Calculated properties

Calculations on the reaction Ru(cymene)(chd·H)* + H2 → RuH(cymene)(chd·H)* + H* (with that H on an atom that held the fragment) on amorphous HfO$_{2}$ with 6.7 OH/nm² after O-H* + Ru(cymene)(chd) → O-Ru(cymene)(chd·H)* (1.19 nm² cell) with r²SCAN+rVV10 (remark: not checked against measurements; a product has no bond to the surface, and might desorb; one patch of a glass that a learned potential made; other bonds change too) yield a ΔE, separated reactants → adsorbed products of -0.51 eV.